Computed values

formula, case, theory, remark, result
β-Si₃N₄(0001) termination carrying 6.0 NH₂ + 6.0 NH per nm², "surface N atom (bonded to H and Si, and to Hf of the adsorbate; accepting an H bond from N; 0.1 Å above the adsorbate-free surface's top heavy atom) beside the adsorbed product of the step N-H* + HfCp(NMe2)3 → N-Hf(NMe2)3* + CpH, coverage 0.67 per nm²", HSE06 ΔSCF on r2SCAN+rVV10 geometries, "its lab check passed, but had no case like this; the product may have lower forms", "N 1s binding energy (referenced to the vacuum level of the adsorbate-free surface, calibrated to one measured line) 400.29 eV; E_B(N 1s) − E_B(substrate N 1s) -0.15 eV"
α-cristobalite SiO2(101) with 4.9 single silanols per nm², "N atom (in F4H2NW; bonded to 2 H and W) of the adsorbed product of the step O-WF5* + NH3 → O-WF4(NH2)* + HF (earlier: WF6 binds at O-H and loses F as HF), coverage 0.61 per nm²", r2SCAN ΔSCF on r2SCAN+rVV10 geometries, "its lab check passed, but had no case like this; the product may have lower forms", "N 1s binding energy (referenced to the vacuum level of the adsorbate-free surface, calibrated to one measured line) 404.68 eV"
clean TiN(100) surface, "N atom (bonded to 2 C and Si, and to Ti of the surface; one of 2 alike) of intact adsorbed SiMe2(NMe2)2, coverage 0.86 per nm²", r2SCAN ΔSCF on r2SCAN+rVV10 geometries, "its lab check passed, but had no case like this; the hole is probably overscreened in this small cell", "binding energy of the N 1s photoemission line (zero at the Fermi level, calibrated using one measured line) 400.86 eV; E_B(N 1s) − E_B(substrate N 1s) 3.64 eV; screening component of the substrate-referenced nitrogen 1s binding-energy shift 1.70 eV"
clean Cu(111), "N atom (bonded to 2 C) of intact adsorbed 1,2,4-triazole, coverage 1.14 per nm²", r2SCAN ΔSCF on r2SCAN+rVV10 geometries, "its lab check passed, but had no case like this; a charge-transfer final state, so the main line may lie higher", "binding energy of the N 1s photoemission line (zero at the Fermi level, calibrated using one measured line) 399.32 eV"
bare Rh(111), "N atom (in N2; bonded to N, and to Rh of the surface) of reacted N2O (split into N2 (on Rh) and O (on Rh)), coverage 1.01 per nm²", PBEsol ΔSCF on r2SCAN+rVV10 geometries, other products may be lower, "binding energy of the N 1s photoemission line (zero at the Fermi level, calibrated using one measured line) 400.44 eV"
"HfO₂(001) (monoclinic, hydroxylated, bridging OH at 7.6 nm⁻²)", "N atom (in C9H24HfN3; bonded to 2 C and Hf; one of 2 alike) of the adsorbed product of the step O-H* + Hf(NEtMe)4 → O-Hf(NEtMe)3* + HNEtMe, coverage 0.95 per nm²", PBEsol ΔSCF on r2SCAN+rVV10 geometries, "its lab check passed, but had no case like this; the product may have lower forms", "N 1s binding energy (referenced to the vacuum level of the adsorbate-free surface, calibrated to one measured line) 402.46 eV"
HfO₂ on (0001) GaN, mean line of the regular N atoms inside the GaN in a stack, r2SCAN ΔSCF on HSE06 geometries, one small model of the interface, "N 1s core-level binding energy with respect to the valence band maximum of GaN, calibrated against one experimental line 395.72 eV"
bare W(110), "N atom (in C8H23N4Zr; bonded to 2 C and Zr) of reacted Zr(NMe2)4 (split into C8H23N4Zr (on W) and H (on W)), coverage 0.88 per nm²", RPBE ΔSCF on r2SCAN+rVV10 geometries, "its lab check passed, but had no case like this; other products may be lower; the hole is probably overscreened in this small cell; a charge-transfer final state, so the main line may lie higher", "binding energy of the N 1s photoemission line (zero at the Fermi level, calibrated using one measured line) 398.26 eV"